crystal  symmetry  method  result
CdSb2S3Br2  No. 11  r²SCAN+D4, averaged at 300 K  mean hole mass 1.53 mₑ
LiLuO2  No. 141  PBE, averaged at 300 K  mean hole mass 1.13 mₑ
NaCdSb  Pnma  r²SCAN+rVV10, averaged at 300 K  mean hole mass 0.49 mₑ
In2TeSe2  No. 8  PBE, averaged at 300 K  mean hole mass 1.55 mₑ
thallium fluoride  No. 57  a calculation of effective masses (r²SCAN on HSE06's structure, without spin-orbit coupling)  mean hole mass 3.19 mₑ; density-of-states mass of the electrons 1.27 mₑ; electron mass in the lightest direction 0.42 mₑ; electron mass in the heaviest direction 0.58 mₑ; electrons' distance to the next band at their edge 0.02 eV; density-of-states mass of the holes 6.78 mₑ
SrLaON  No. 123  a calculation of effective masses (r²SCAN on HSE06's structure, without spin-orbit coupling)  mean hole mass 0.65 mₑ; density-of-states mass of the electrons 0.50 mₑ; electron mass in the lightest direction 0.29 mₑ; electron mass in the heaviest direction 1.62 mₑ; electrons' distance to the next band at their edge 2.46 eV; density-of-states mass of the holes 1.43 mₑ
antimonyl iodide  No. 64  r²SCAN, averaged at 300 K  mean hole mass 0.85 mₑ
demicheleite-(Cl) (BiSCl)  Pnma  r²SCAN, averaged at 300 K  mean hole mass 0.95 mₑ
β-Mg3As2  P-3m1  r²SCAN, averaged at 300 K  mean hole mass 0.33 mₑ
InSn2IBr4  No. 140  r²SCAN+rVV10, averaged at 300 K  mean hole mass 0.80 mₑ
TaNS  No. 59  r²SCAN+D4, averaged at 300 K  mean hole mass 0.29 mₑ
Sr2YH7  Imm2  r²SCAN+rVV10, averaged at 300 K  mean hole mass 0.31 mₑ
thallium oxychloride  No. 59  r²SCAN+rVV10, averaged at 300 K  mean hole mass 2.12 mₑ
lead(II) oxide  No. 139  r²SCAN, averaged at 300 K  mean hole mass 1.795 mₑ
ZnBe2N2  No. 166  r²SCAN, averaged at 300 K  mean hole mass 1.15 mₑ
Li2GaBO4  I-4  a calculation of effective masses (r²SCAN on HSE06's structure, without spin-orbit coupling)  mean hole mass 3.36 mₑ; density-of-states mass of the electrons 0.55 mₑ; electron mass in the lightest direction 0.50 mₑ; electron mass in the heaviest direction 0.60 mₑ; electrons' distance to the next band at their edge 1.90 eV; density-of-states mass of the holes 8.86 mₑ
MgZrNi2Bi2  No. 122  r²SCAN+rVV10, averaged at 300 K  mean hole mass 0.35 mₑ
In3P2SBr  No. 31  r²SCAN+rVV10, averaged at 300 K  mean hole mass 0.38 mₑ
GaSeCl  No. 156  a calculation of effective masses (r²SCAN on HSE06+D3's structure, without spin-orbit coupling)  mean hole mass 1.25 mₑ; density-of-states mass of the electrons 0.23 mₑ; electron mass in the lightest direction 0.16 mₑ; electron mass in the heaviest direction 0.49 mₑ; electrons' distance to the next band at their edge 3.34 eV; density-of-states mass of the holes 2.22 mₑ
LiZnBO3  No. 15  r²SCAN, averaged at 300 K  mean hole mass 3.66 mₑ
BaZnO2  P3121  r²SCAN, averaged at 300 K  mean hole mass 4.01 mₑ
RhSeCl  No. 12  r²SCAN+rVV10, averaged at 300 K  mean hole mass 1.45 mₑ
K3TlF4  No. 139  r²SCAN, averaged at 300 K  mean hole mass 0.80 mₑ
bismuth nickel manganese oxide  No. 146  r²SCAN+U, averaged at 300 K  mean hole mass 2.92 mₑ
Zn2TaN3  No. 36  r²SCAN, averaged at 300 K  mean hole mass 1.78 mₑ
PbSiO4  No. 141  a calculation of effective masses (r²SCAN on HSE06's structure, without spin-orbit coupling)  mean hole mass 3.23 mₑ; density-of-states mass of the electrons 0.20 mₑ; electron mass in the lightest direction 0.21 mₑ; electron mass in the heaviest direction 0.22 mₑ; electrons' distance to the next band at their edge 2.06 eV; density-of-states mass of the holes 4.56 mₑ
Pb2GaNbO6  Cm  r²SCAN, averaged at 300 K  mean hole mass 0.75 mₑ
double perovskite Ba2MgTeO6  -  a calculation of effective masses (r²SCAN on HSE06's structure, without spin-orbit coupling)  mean hole mass 2.13 mₑ; density-of-states mass of the electrons 0.38 mₑ; electron mass in the lightest direction 0.38 mₑ; electron mass in the heaviest direction 0.38 mₑ; electrons' distance to the next band at their edge 2.64 eV; density-of-states mass of the holes 7.03 mₑ
BaAg2GeS4  No. 121  r²SCAN, averaged at 300 K  mean hole mass 0.59 mₑ
Ga2SeS  No. 186  r²SCAN, averaged at 300 K  mean hole mass 0.45 mₑ
BiCd2O2(AsO4)  No. 36  r²SCAN, averaged at 300 K  mean hole mass 4.14 mₑ
brannerite-type zinc metavanadate  No. 12  r²SCAN, averaged at 300 K  mean hole mass 1.51 mₑ